First-principles data

## monoclinic ZrO2 (space group P21/c), Mg on Zr's site next to interstitial F
HSE results
remark: Mg_Zr–F_i(-1) can rearrange into a lower defect; Mg_Zr–F_i can rearrange into a lower defect; the host may rearrange around F_i(0); F_i can rearrange into a lower defect
binding energy (positive if they attract) (between neutral defects): 0.39 eV

## PbTi3O7 (space group P21/m), (001) surface, ending in O over O and Ti, from the bulk band edges
r²SCAN results
electron affinity: 2.96 eV